Calculated properties

With HSE06, we obtain for the (010) face of Ca2InIr2Sn3 in Cm (8.7 Å film) a vacuum work function of 4.00 eV.
Calculations on Vac_Nb (q = 0) (site 2 of 4) in N5Nb7Ta in Amm2 (26-atom cell) with HSE06 yield a N(E) within ~0.4 eV of EF of 0.346 states/eV per atom.
With HISS, we obtain for Co3Fe in Pm-3m (remark: doubtful: it includes the strain energy of another functional's geometry) a ΔE_mix vs. Fm-3m Fe and Fm-3m Co of -602.7 meV atom⁻¹.
With AM05, we obtain for the (010) face of Ni5Si in Cmmm (20.4 Å film) a vacuum work function of 4.59 eV.
Calculations on Au3CaMg2 in P4/mmm with mBEEF yield a N(E) within ~0.4 eV of EF of 0.355 states/eV per atom.
With LDA, we obtain for Vac_Ge (q = 0) in Fe4Ge2Hf in P42/mnm (28-atom cell) a N(E) within ~0.4 eV of EF of 0.978 states/eV per atom, a spin polarization near the Fermi level of -16.78 %, a total magnetic moment per cell of 30.51 μB and a largest atomic spin magnetic moment of 2.264 μB.
With HSE12s+SOC, we obtain for the (010) face of Al2AsB2N3 in Cm (4.0 Å film) (remark: doubtful: a label or description may not fit the structure that was computed) a calculated electronic band gap of 1.86 eV.
Calculations on the (010) face of ordered Sn0.5Ge0.25Si0.25 in Pm (10.6 Å film, hydrogen-capped) with r²SCAN yield an ionization potential of 4.71 eV.
Calculations on AlFe2 in I41/amd with PBEsol+SOC yield a N(E) within ~0.4 eV of EF of 0.862 states/eV per atom, a largest atomic spin magnetic moment of 2.182 μB and a max. abs. orbital moment on a single atom of 0.067 μB.
With PBEsol, we obtain for the (110) face of CCo2 in Pnnm (9.1 Å film) a magnetic moment of 0.21 μB/atom.
With r²SCAN, we obtain for Ge6Pd4Sc5 in C2/m a N(E) within ~0.4 eV of EF of 0.299 states/eV per atom.
Calculations on a sheet of HMnCl3 in P-1 (1 layer) with rVV10 (remark: not the ground state) yield a largest atomic spin magnetic moment of 4.459 μB.
With rMS-RPBEl, we obtain for Vac_Mg (q = 0) in IrLi2MgO4 in P2/m (32-atom cell) a N(E) within ~0.4 eV of EF of 0.289 states/eV per atom, a spin polarization near the Fermi level of -45.30 %, a total magnetic moment per cell of 5.798 μB and a largest atomic spin magnetic moment of 0.813 μB.
Calculations on S_O (next to 4 Y) in O12TaY6 in R-3 (8.33% S) with LDA yield a N(E) within ~0.4 eV of EF of 0.180 states/eV per atom.
Calculations on In3AlP2As2 in Cmm2 with r²SCAN yield a hole eff. mass (directional harmonic avg.) of 0.205 m0.
Calculations on the (100) face of LaNiP2Rh in P4/nmm (10.2 Å film) with r²SCAN+rVV10 yield a surface energy γ of 1.40 J/m2.